DFT results

Ta4MoRuC2N4 in Cm, +1.5% biaxial strain in the (001) plane; AM05; calculated band-gap energy 0.00 eV